Computed values

Ga2Fe5Si [I4/mmm], (100) face by RPBE -> RPBE-calculated adsorption energy E_ads for COOH -0.88 eV, RPBE-calculated adsorption energy E_ads for HCOO -1.57 eV, DFT-RPBE adsorption energy of COOH relative to that of HCOO 0.69 eV